polar o-phase (Pca21) Hf0.5Zr0.5O2 (111) film with 5 layers of metal ions and vacuum on both sides, polar axis c, Hf and Zr in alternate planes, with 3 H2O taken up on each face per 45 Å² cell by r2SCAN+rVV10 (remark: not checked against measurements; sensitive to the arrangement of H; the k-mesh can miss a band edge) → electron affinity from the bulk CBM at the positive polar surface 1.12 eV, electron affinity (EA) based on the bulk conduction band edge, on the face with negative polarisation charge 2.92 eV
a free-standing (101) film of 8 cation layers cut from polar orthorhombic (Pca21) ZrO2, polar axis c, at +1.5% biaxial strain, bare by one-shot HSE06 on r2SCAN+rVV10 orbitals and geometries (remark: not checked against measurements; it may have no barrier to the lower form; only metastable; the k-mesh can miss a band edge) → electron affinity from the bulk CBM at the positive polar surface 1.08 eV, electron affinity (EA) based on the bulk conduction band edge, on the face with negative polarisation charge 2.34 eV
slab model of the antipolar orthorhombic Pbca HfO2 (001) surface (free-standing, 4 cation layers), indexed on a 10.0 × 5.2 × 5.0 Å cell, bare by r2SCAN+rVV10 (remark: not checked against measurements; the k-mesh can miss a band edge) → electron affinity measured from the bulk E_C to the mean of the two surface vacuum levels 1.84 eV
unsupported (001) thin film of I41/amd anatase TiO2 with a thickness of 3 metal-atom layers, bare by one-shot HSE06 on r2SCAN+rVV10 orbitals and geometries (remark: not checked against measurements; one-shot gaps come out too wide in this compound; the k-mesh can miss a band edge) → electron affinity measured from the bulk E_C to the mean of the two surface vacuum levels 3.92 eV